BaTiO (Cmcm) by r2SCAN meta-GGA → mass per unit volume 4.31 g cm⁻³, cohesive energy 5.07 eV/atom, D(EF) 0.32 per eV per atom
YReNSeF2 (P1) by r2SCAN+rVV10 → net magnetic moment μ 0.00 μB/atom
CeSi2O6 (P-31m) by r2SCAN meta-GGA → mean atomic volume 10.4 Å^3/atom
Sn2WO4 (Pbam) by r2SCAN+rVV10 → calculated direct gap Eg^dir 0.47 eV
FeCrTi2Si2O10 (C2) by r2SCAN+U → net magnetic moment μ 0.00 μB/atom
alpha-BIBO (C2) by r2SCAN meta-GGA → rigidity modulus 32 GPa, elastic modulus 79 GPa
Bi6Po2Te4Se3 (C2/m) by rev-vdW-DF2 → enthalpy of formation -0.28 eV/atom
CeMnCl6 (P2/c) by r2SCAN+U → net magnetic moment μ 0.00 μB/atom
Cr2Se2S (Pna21) by r2SCAN+rVV10 → mass per unit volume 5.34 g cm⁻³, signed distance to the hull of all other phases (positive above) 62 meV per atom, cohesive energy 4.04 eV/atom
(01-11)-oriented ScW2Re2C4 surface (P-3m1) by r2SCAN meta-GGA → E_vac − EF 4.31 eV
Y3ScSi3 (P21/c) by r2SCAN meta-GGA → calculated band gap Eg 0.00 eV
Y2Mn4C5 (C2/m) by r2SCAN meta-GGA → enthalpy of formation -0.18 eV/atom
NaLaAu2As2 (Pnnm) by r2SCAN meta-GGA → rigidity modulus 34 GPa, elastic modulus 87 GPa
NiIn2GeO6 (Pna21) by r2SCAN+U → mean atomic volume 12.1 Å^3/atom
La4O5 (P-3m1) by r2SCAN meta-GGA → maximum local magnetic moment 0.22 μB, Js 0.01 T, abs(P(EF)) 24 %, ferromagnetic stabilization energy relative to the lowest competing magnetic order 51 meV per magnetic atom
CuMgFeTiO5 (P21) by r2SCAN+U → mean atomic volume 11.3 Å^3/atom
boron subarsenide (Cmcm) by r2SCAN meta-GGA → mean atomic volume 9.3 Å^3/atom
InZrSbO6 (P21) by r2SCAN+rVV10 → mass per unit volume 6.50 g cm⁻³, signed distance to the hull of all other phases (positive above) 22 meV per atom, cohesive energy 5.61 eV/atom
dimolybdenum pentoxide (Cmmm) by r2SCAN meta-GGA → mean atomic volume 13.1 Å^3/atom
TaPtTe3 (C2/m) by r2SCAN+rVV10 → enthalpy of formation -0.29 eV/atom
Co3PdSb4 (P63/mmc) by r2SCAN meta-GGA → B0 110 GPa
CsAgI2 (C2/c) by r2SCAN meta-GGA → mass per unit volume 4.50 g cm⁻³, signed distance to the hull of all other phases (positive above) 20 meV per atom, cohesive energy 2.56 eV/atom
Ba5Ti4Ge(BO3)10 (R-3c) by r2SCAN+rVV10 → net magnetic moment μ 0.00 μB/atom
Mg2Ti(CN2)N2 (R-3m) by r2SCAN+rVV10 → calculated band gap Eg 1.20 eV